{"formula": "cubic yttria", "sg": "No. 206", "case": "nitrogen substitutional on oxygen paired with a germanium substitutional on yttrium, charge +1, spin 1/2, on the Y site with 6 O at a mean 2.28 Å, about C1 symmetry, nucleus: O with 4 Y at 2.25 to 2.32 Å, 3.12 Å from the atom with the most spin", "xc": "DD-PBE0 on HSE06 geometries", "a_iso(¹⁷O) [MHz]": -1.74, "¹⁷O anisotropic HFCC A_aniso (A∥ = A_iso + 2A_aniso) [MHz]": -1.67, "¹⁷O nuclear quadrupole coupling e²Qq/h [MHz]": -0.93, "∫(ρ↑ − ρ↓) dV over the atom's Voronoi cell [electrons]": 0.008}
{"formula": "rutile (titania)", "case": "magnesium substitutional on titanium paired with a fluorine substitutional on oxygen, charge 0, spin 1/2, about C1 symmetry, nucleus: O with 1 Mg at 2.06 Å and 2 Ti at 2.06 to 2.11 Å, with the most spin", "xc": "PBEsol on HSE06 geometries", "remark": "this charge is never the stable one", "a_iso(¹⁷O) [MHz]": -20.8, "¹⁷O anisotropic HFCC A_aniso (A∥ = A_iso + 2A_aniso) [MHz]": -81.7, "¹⁷O nuclear quadrupole coupling e²Qq/h [MHz]": -8.05, "∫(ρ↑ − ρ↓) dV over the atom's Voronoi cell [electrons]": 0.567}
{"formula": "rutile GeO2", "sg": "P42/mnm", "case": "Mn on Ge's site, charge 0, spin 3/2, about D2h symmetry, nucleus: O with 3 Ge at 1.87 to 1.91 Å, 3.45 Å from the atom with the most spin, mean of 4 alike", "xc": "r2SCAN on HSE06 geometries", "remark": "in a test radical the isotropic part was over 25% off the all-electron value", "a_iso(¹⁷O) [MHz]": -1.62, "¹⁷O anisotropic HFCC A_aniso (A∥ = A_iso + 2A_aniso) [MHz]": -0.36}
{"formula": "alpha-quartz silicon dioxide", "sg": "No. 154", "case": "interstitial lithium atom paired with a zirconium substitutional on silicon, charge 0, spin 1/2, about C2 symmetry, nucleus: O with 1 Si at 1.59 Å and 1 Zr at 1.95 Å, 1.95 Å from the atom with the most spin, mean of 2 alike", "xc": "PBEsol on HSE06 geometries", "a_iso(¹⁷O) [MHz]": 1.01, "¹⁷O anisotropic HFCC A_aniso (A∥ = A_iso + 2A_aniso) [MHz]": -1.35, "¹⁷O nuclear quadrupole coupling e²Qq/h [MHz]": -2.22, "∫(ρ↑ − ρ↓) dV over the atom's Voronoi cell [electrons]": 0.032}
{"formula": "rock-salt magnesia", "case": "lithium substitutional on magnesium paired with a gallium substitutional on magnesium, charge +1, spin 1/2, about Cs symmetry, nucleus: O with 6 Mg at 2.08 to 2.15 Å, 2.92 Å from the atom with the most spin, mean of 2 alike", "xc": "PBEsol on HSE06 geometries", "remark": "HSE06, which gave the structure, may spread the hole too far", "a_iso(¹⁷O) [MHz]": -1.34, "¹⁷O anisotropic HFCC A_aniso (A∥ = A_iso + 2A_aniso) [MHz]": -7.00, "¹⁷O nuclear quadrupole coupling e²Qq/h [MHz]": -0.76, "∫(ρ↑ − ρ↓) dV over the atom's Voronoi cell [electrons]": 0.044}
{"formula": "HfZrO4", "sg": "Pc", "case": "F on O's site next to Ti on Hf's site, polar orthorhombic phase, Hf and Zr in alternate (001) planes, charge +2, spin 1/2, on the O site with 1 Hf and 2 Zr at a mean 2.11 Å, about C1 symmetry, nucleus: O with 2 Hf at 2.02 to 2.20 Å and 1 Zr at 2.15 Å, 4.99 Å from the atom with the most spin", "xc": "r2SCAN on HSE06 geometries", "remark": "in a test radical the isotropic part was over 25% off the all-electron value", "a_iso(¹⁷O) [MHz]": -4.36, "¹⁷O anisotropic HFCC A_aniso (A∥ = A_iso + 2A_aniso) [MHz]": -3.83}
{"formula": "zircon-type hafnium orthosilicate", "case": "interstitial hydrogen atom paired with a boron substitutional on silicon, charge +1, spin 1/2, about C1 symmetry, nucleus: O with 1 B at 1.41 Å and 2 Hf at 2.17 to 2.28 Å, 2.44 Å from the atom with the most spin", "xc": "DD-PBE0 on HSE06 geometries", "a_iso(¹⁷O) [MHz]": -7.79, "¹⁷O anisotropic HFCC A_aniso (A∥ = A_iso + 2A_aniso) [MHz]": -11.5, "¹⁷O nuclear quadrupole coupling e²Qq/h [MHz]": -4.30, "∫(ρ↑ − ρ↓) dV over the atom's Voronoi cell [electrons]": 0.064}
{"formula": "alpha-Al2O3", "sg": "R-3c", "case": "interstitial Co, charge +2, spin 3/2, about Ci symmetry, nucleus: O with 4 Al at 1.90 to 2.09 Å and 1 Co at 1.98 Å, 1.98 Å from the atom with the most spin, mean of 2 alike", "xc": "r2SCAN on HSE06 geometries", "remark": "in a test radical the isotropic part was over 25% off the all-electron value", "a_iso(¹⁷O) [MHz]": -15.6, "¹⁷O anisotropic HFCC A_aniso (A∥ = A_iso + 2A_aniso) [MHz]": -4.19}
{"formula": "ZrSiO4", "sg": "I41/amd", "case": "N on O's site next to P on Si's site, charge -1, spin 1/2, about C1 symmetry, nucleus: O with 1 Si at 1.61 Å and 2 Zr at 2.19 to 2.20 Å, 2.2 Å from the atom with the most spin", "xc": "PBEsol on HSE06 geometries", "remark": "this charge is never the stable one", "a_iso(¹⁷O) [MHz]": 5.23, "¹⁷O anisotropic HFCC A_aniso (A∥ = A_iso + 2A_aniso) [MHz]": -0.66, "∫(ρ↑ − ρ↓) dV over the atom's Voronoi cell [electrons]": 0.023}
{"formula": "monoclinic hafnia", "sg": "No. 14", "case": "tungsten substitutional on hafnium paired with a barium substitutional on hafnium, charge -2, spin 1, about C1 symmetry, nucleus: O with 2 Hf at 2.05 to 2.07 Å and 1 W at 2.08 Å, 2.08 Å from the atom with the most spin", "xc": "r2SCAN on HSE06 geometries", "remark": "in a test radical the isotropic part was over 25% off the all-electron value", "a_iso(¹⁷O) [MHz]": -1.41, "¹⁷O anisotropic HFCC A_aniso (A∥ = A_iso + 2A_aniso) [MHz]": 1.93}
{"formula": "bixbyite indium(III) oxide", "sg": "No. 206", "case": "magnesium substitutional on indium paired with a germanium substitutional on indium, charge +1, spin 1/2, on the In site with 6 O at a mean 2.18 Å and the In site with 6 O at a mean 2.19 Å, about C1 symmetry, nucleus: O with 1 Mg at 2.12 Å and 2 In at 2.29 to 2.32 Å, with the most spin", "xc": "HSE06", "remark": "a lower, rearranged state exists", "a_iso(¹⁷O) [MHz]": -49.2, "¹⁷O anisotropic HFCC A_aniso (A∥ = A_iso + 2A_aniso) [MHz]": -115, "¹⁷O nuclear quadrupole coupling e²Qq/h [MHz]": -13.2, "EFG asymmetry parameter η": 0.10, "∫(ρ↑ − ρ↓) dV over the atom's Voronoi cell [electrons]": 0.773, "s-projected spin magnetization within the atom's PAW sphere [electrons]": 0.012}
{"formula": "β-gallium(III) oxide", "sg": "No. 12", "case": "magnesium substitutional on gallium paired with a magnesium substitutional on gallium, charge 0, spin 1, on the Ga site with 4 O at a mean 1.84 Å and the Ga site with 6 O at a mean 2.00 Å, about C1 symmetry, nucleus: O with 1 Ga at 1.88 Å and 2 Mg at 1.97 to 2.08 Å, with the most spin", "xc": "HSE06", "a_iso(¹⁷O) [MHz]": -28.2, "¹⁷O anisotropic HFCC A_aniso (A∥ = A_iso + 2A_aniso) [MHz]": -60.6, "¹⁷O nuclear quadrupole coupling e²Qq/h [MHz]": -12.5, "EFG asymmetry parameter η": 0.38, "∫(ρ↑ − ρ↓) dV over the atom's Voronoi cell [electrons]": 0.793, "s-projected spin magnetization within the atom's PAW sphere [electrons]": 0.013}
{"formula": "monoclinic InGaZnO4 (IGZO)", "sg": "No. 10", "case": "zinc on the gallium site paired with a hafnium substitutional on indium, Ga and Zn ordered in rows, charge +1, spin 1/2, on the In site with 6 O at a mean 2.19 Å, about Cs symmetry, nucleus: O with 3 Zn at 1.97 to 1.98 Å and 1 Ga at 1.99 Å, 2.65 Å from the atom with the most spin", "xc": "r2SCAN on HSE06 geometries", "remark": "in a test radical the isotropic part was over 25% off the all-electron value", "a_iso(¹⁷O) [MHz]": -10.5, "¹⁷O anisotropic HFCC A_aniso (A∥ = A_iso + 2A_aniso) [MHz]": -14.1}
{"formula": "hexagonal La2O3", "sg": "P-3m1", "case": "Sc on La's site, charge -1, spin 1/2, about Cs symmetry, nucleus: O with 4 La at 2.32 to 2.43 Å, 2.34 Å from the atom with the most spin, mean of 2 alike", "xc": "DD-PBE0 on HSE06 geometries", "remark": "the cell is far too small for this state", "a_iso(¹⁷O) [MHz]": -1.76, "¹⁷O anisotropic HFCC A_aniso (A∥ = A_iso + 2A_aniso) [MHz]": -3.72, "¹⁷O nuclear quadrupole coupling e²Qq/h [MHz]": 0.94, "∫(ρ↑ − ρ↓) dV over the atom's Voronoi cell [electrons]": 0.071}
{"formula": "monoclinic zirconium dioxide", "case": "titanium substitutional on zirconium paired with a scandium substitutional on zirconium, charge 0, spin 1/2, about C1 symmetry, nucleus: O with 3 Zr at 2.06 to 2.23 Å, 2.59 Å from the atom with the most spin", "xc": "PBEsol on HSE06 geometries", "remark": "a lower, rearranged state exists", "a_iso(¹⁷O) [MHz]": -11.2, "¹⁷O anisotropic HFCC A_aniso (A∥ = A_iso + 2A_aniso) [MHz]": -18.9, "¹⁷O nuclear quadrupole coupling e²Qq/h [MHz]": -2.15, "∫(ρ↑ − ρ↓) dV over the atom's Voronoi cell [electrons]": 0.122}